DFT results

When BaAg3Au2 intermetallic (space group P6/mmm) is calculated with r2SCAN, intrinsic part, bands filled at 300 K (remark: two meshes differ by 24), the unconventional spin Hall conductivity (r²SCAN, spin polarisation along the spin flow) is 30 ħ/e S/cm.
When Mg2IrAg (space group P63/mmc) is calculated with r2SCAN, intrinsic part, bands filled at 300 K, the unconventional spin Hall conductivity (r²SCAN, spin polarisation along the spin flow) is 45 ħ/e S/cm and the σSH (r2SCAN) is 465 ħ/e S/cm.